Calculated properties

We ran r²SCAN on an In atom (bonded to 6 O; 3.91 Å from the defect) at interstitial H (charge +1; as a hydroxyl; nearest metals Zn at 2.4 Å, In at 2.7 Å, Zn at 2.9 Å, Ga at 3.0 Å and Zn at 3.0 Å) in amorphous InGaZnO4 (cooled at 3 K/ps) (remark: such values missed their lab check, which had only other elements; a learned potential made the glass; includes a lasting rearrangement of the glass) and found that its ¹¹⁵In quadrupolar coupling constant C_Q is -114 MHz and its quadrupolar asymmetry is 0.38.
We ran r²SCAN on an In atom (bonded to 5 O; 3.26 Å from the defect) at an O vacancy holding two H (charge +2; as one H on metal and a hydroxyl; the missing O was bonded to 4 In; nearest metals In at 2.1 Å, In at 2.3 Å, In at 2.6 Å, In at 2.6 Å and In at 3.3 Å) in amorphous In-Ga-Zn oxide (In:Ga:Zn = 4:2:3) (remark: such values missed their lab check, which had only other elements; a learned potential made the glass) and found that its ¹¹⁵In quadrupolar coupling constant C_Q is -124 MHz and its quadrupolar asymmetry is 0.77.
We ran r²SCAN on an In atom (bonded to 6 O; 3.69 Å from the defect) at interstitial H (charge -1; as H on metal; nearest metals In at 1.8 Å, In at 1.9 Å, In at 3.2 Å, In at 3.3 Å and In at 3.4 Å) in amorphous In2O3 (remark: such values missed their lab check, which had only other elements; a learned potential made the glass; usually not the lowest form at this charge; includes a lasting rearrangement of the glass; the sign means little, as η is near 1) and found that its ¹¹⁵In quadrupolar coupling constant C_Q is -214 MHz and its quadrupolar asymmetry is 0.93.
We ran LAK on r²SCAN geometries on an In atom (bonded to 6 O; 3.72 Å from the defect) at an O vacancy holding two H (charge 0; as two H on metals; the missing O was bonded to 3 In and 1 Ga; nearest metals Ga at 1.9 Å, In at 2.2 Å, In at 2.3 Å, In at 2.5 Å and In at 3.4 Å) in amorphous In-Ga mixed oxide with a molar In-to-Ga ratio of 2:1 (remark: such values missed their lab check, which had only other elements; a learned potential made the glass) and found that its ¹¹⁵In quadrupolar coupling constant C_Q is 94 MHz.
When an In atom (bonded to 6 O at 2.06 to 2.50 Å) in amorphous In-Ga-Zn-O (In:Ga:Zn = 1:2:1) (pristine, quenched model 4) is calculated with LAK on r²SCAN geometries (remark: such values missed their lab check, which had only other elements; a learned potential made the glass), the ¹¹⁵In quadrupolar coupling constant C_Q is 225 MHz.
We ran HSE06 on r²SCAN geometries on an In atom (bonded to 6 O; 3.47 Å from the defect) at an O vacancy (charge 0; the missing O was bonded to 2 In and 1 Zn; nearest metals In at 1.7 Å, In at 1.9 Å, Zn at 2.1 Å, In at 3.4 Å and In at 3.5 Å) in amorphous In-Ga-Zn-O (In:Ga:Zn = 10:1:1) (remark: such values missed their lab check, which had only other elements; a learned potential made the glass; it may ionize in a larger cell) and found that its ¹¹⁵In quadrupolar coupling constant C_Q is -91 MHz.
We ran LAK on r²SCAN geometries on an In atom (bonded to 6 O; 3.43 Å from the defect) at interstitial H (charge -1; as a hydroxyl; nearest metals Zn at 2.5 Å, Zn at 2.5 Å, Zn at 2.6 Å, In at 2.6 Å and In at 2.6 Å) in amorphous In-Zn mixed oxide with a molar In-to-Zn ratio of 1:1 (remark: such values missed their lab check, which had only other elements; a learned potential made the glass; metals trap two of the electrons, and in HSE06 such forms are almost never as stable as charge +1; the sign means little, as η is near 1) and found that its ¹¹⁵In quadrupolar coupling constant C_Q is -156 MHz.
We ran LAK on r²SCAN geometries on an In atom (with a share of the trapped electrons; neighbours O at 2.21, 2.23, 2.28 and 2.49 Å; nearest metal Zn at 2.86 Å; 4.08 Å from the defect) at interstitial H (charge -1; as a hydroxyl; nearest metals Ga at 2.3 Å, Ga at 2.4 Å, Zn at 2.6 Å, Zn at 2.6 Å and Zn at 2.6 Å) in amorphous In-Ga-Zn oxide (In:Ga:Zn = 2:1:1) (remark: such values missed their lab check, which had only other elements; a learned potential made the glass; it may ionize in a larger cell; metals trap two of the electrons, and in HSE06 such forms are almost never as stable as charge +1; the sign means little, as η is near 1) and found that its ¹¹⁵In quadrupolar coupling constant C_Q is -179 MHz and its quadrupolar asymmetry is 0.80.
When an In atom (bonded to 6 O; 2.42 Å from the defect) at an O vacancy holding two H (charge 0; as two H on metals; the missing O was bonded to 2 In, 1 Ga and 1 Zn; nearest metals In at 1.8 Å, Ga at 2.1 Å, Zn at 2.4 Å, In at 2.4 Å and In at 3.4 Å) in amorphous In-Ga-Zn-O (In:Ga:Zn = 2:3:1) is calculated with r²SCAN (remark: such values missed their lab check, which had only other elements; a learned potential made the glass), the ¹¹⁵In quadrupolar coupling constant C_Q is -287 MHz and the quadrupolar asymmetry is 0.41.
When an In atom (bonded to 5 O; 3.08 Å from the defect) at interstitial H (charge -1; as H on metal; nearest metals Zn at 1.7 Å, Zn at 1.7 Å, Ga at 2.8 Å, Zn at 3.0 Å and In at 3.1 Å) in amorphous In-Ga-Zn-O (In:Ga:Zn = 5:1:6) is calculated with HSE06 on r²SCAN geometries (remark: such values missed their lab check, which had only other elements; a learned potential made the glass; usually not the lowest form at this charge), the ¹¹⁵In quadrupolar coupling constant C_Q is -213 MHz.
When an In atom (bonded to 4 O and 1 H; to 5 O without the defect; 2.22 Å from the defect) at an O vacancy holding two H (charge 0; as two H on metals; the missing O was bonded to 4 In; nearest metals In at 2.1 Å, In at 2.2 Å, In at 2.7 Å, In at 3.0 Å and In at 3.5 Å) in amorphous In-Zn oxide (In:Zn = 2:1) is calculated with r²SCAN (remark: such values missed their lab check, which had only other elements; a learned potential made the glass; the structure isn't a minimum in HSE06), the ¹¹⁵In quadrupolar coupling constant C_Q is 186 MHz and the quadrupolar asymmetry is 0.58.
We ran r²SCAN on an In atom (bonded to 4 O; 3.16 Å from the defect) at interstitial H (charge -1; as H on metal; nearest metals Zn at 1.7 Å, Zn at 2.1 Å, Ga at 2.5 Å, In at 3.2 Å and Zn at 3.4 Å) in amorphous In-Ga-Zn-O (In:Ga:Zn = 1:3:2) (remark: such values missed their lab check, which had only other elements; a learned potential made the glass; usually not the lowest form at this charge) and found that its ¹¹⁵In quadrupolar coupling constant C_Q is -301 MHz and its quadrupolar asymmetry is 0.25.
We ran r²SCAN on an In atom (bonded to 5 O; 3.27 Å from the defect) at an O vacancy (charge +2; the missing O was bonded to 3 In and 1 Zn; nearest metals In at 2.3 Å, Zn at 2.5 Å, In at 2.7 Å, In at 3.2 Å and In at 3.3 Å) in amorphous In-Zn mixed oxide with a molar In-to-Zn ratio of 1:2 (remark: such values missed their lab check, which had only other elements; a learned potential made the glass) and found that its ¹¹⁵In quadrupolar coupling constant C_Q is 228 MHz and its quadrupolar asymmetry is 0.88.
When an In atom (bonded to 5 O; to 6 O without the defect; 3.20 Å from the defect) at interstitial H (charge -1; as a hydroxyl; nearest metals Zn at 2.6 Å, In at 2.8 Å, In at 2.9 Å, In at 3.1 Å and In at 3.1 Å) in amorphous In-Ga-Zn oxide (In:Ga:Zn = 5:1:3) is calculated with HSE06 on r²SCAN geometries (remark: such values missed their lab check, which had only other elements; a learned potential made the glass; metals trap two of the electrons, and in HSE06 such forms are almost never as stable as charge +1; includes a lasting rearrangement of the glass), the ¹¹⁵In quadrupolar coupling constant C_Q is -343 MHz.
We ran LAK on r²SCAN geometries on an In atom (bonded to 4 O; 2.87 Å from the defect) at an O vacancy holding one H (charge -1; as H on metal; the missing O was bonded to 3 In and 1 Ga; nearest metals In at 2.2 Å, In at 2.2 Å, Ga at 2.6 Å, In at 2.9 Å and In at 3.0 Å) in amorphous In-Ga-Zn-O (In:Ga:Zn = 4:1:1) (remark: such values missed their lab check, which had only other elements; a learned potential made the glass; metals trap two of the electrons, and in HSE06 such forms are almost never as stable as charge +1; includes a lasting rearrangement of the glass) and found that its ¹¹⁵In quadrupolar coupling constant C_Q is 138 MHz.